Computed values

rock-salt ZnS (-0.8% biaxial strain parallel to (001)) was studied in HSE06, where its theoretical VBM–CBM gap equals 0.66 eV. As measured, unstrained ZnS (β (cubic)) has a band gap of 3.6 eV (direct).

Within TM, monoclinic Ti3N2O in C2/m, #12 (keeping the Ti3C2O lattice) is found to have a density of states N(E) averaged over approximately EF ± 0.4 eV of 0.464 states/eV per atom.

hexagonal BiIn in P-6m2, #187 (uniaxial strain ε = -2% along [0001]) was studied in TM (remark: doubtful: it relaxed to a cell whose proportions differ from the given one's by over 8%), where its density of states N(E) averaged over approximately EF ± 0.2 eV equals 0.545 states/eV per atom, its mean Fermi velocity ⟨vF⟩ equals 11.07 10⁵ m/s, its strain energy per atom equals 1.772 meV atom⁻¹ and its σ (uniaxial, tension positive) equals -1.514 GPa.

Within PET-MAD-S 1.6 (machine-learned potential), Ag2AlInS2Te2 in C2 (remark: without LO-TO splitting) is found to have a highest Γ-point phonon frequency of 409 cm-1.

tetragonal MgRb2H4 in I4/mmm, #139 (keeping the Cs2MgH4 lattice) was studied in PBEsol, where its elastic stiffness coefficient c33 equals 10.31 GPa, its elastic stiffness coefficient c44 equals 10.36 GPa, its νH equals 0.084, its polycrystalline longitudinal elastic wave velocity vl equals 3.163 km s⁻¹, its transverse wave speed cT in a polycrystalline solid equals 2.131 km s⁻¹ and its Debye temperature (elastic) equals 260.9 K.

rhombohedral VCr2CdO6 in R3, #146 (100% unlike-species pairs, R3 ordering) was studied in r2SCAN, where its magnetization M equals 0.70 μ_B/atom.

Within r²SCAN+rVV10, Hf3Ti3CoSeS in P-6 is found to have a volume per atom of 16.2 Å³ per atom.

Pb4SnSe2Te3 in Imm2 was studied in PBEsol, where its ΔEf equals -0.40 eV per atom.

BaFeRhO6 in P312 (at 3 GPa) was studied in HSE06 (remark: doubtful), where its theoretical VBM–CBM gap equals 1.63 eV.

Within PBEsol, orthorhombic Rb2SiAsP in Ima2, #46 is found to have an average electron effective mass of 0.63 m₀.

Within HSE06, tetragonal ordered Cd0.5Hg0.5Se in I-42d, #122 is found to have a theoretical VBM–CBM gap of 0.65 eV.

Ti4Se5S3 in Pm was studied in r²SCAN+D3(BJ), where its density of states N(E) averaged over approximately EF ± 0.4 eV equals 0.250 states/eV per atom.

Within LDA, tetragonal Ag7Co in I4/mmm, #139 is found to have a magnetization M of 0.00 μ_B/atom.

LiCoN in Pmn21 was studied in PBEsol, where its density of states N(E) averaged over approximately EF ± 0.2 eV equals 0.480 states/eV per atom.

TlSe-type In0.5Ga0.5Se (+1.2% biaxial strain parallel to (001)) was studied in r2SCAN, where its strain energy per atom equals 1.313 meV atom⁻¹ and its avg. in-plane stress (+ = tension) equals 0.663 GPa.

ZrPt2Cu in I4/mmm was studied in MS0, where its ΔEf equals -0.91 eV per atom.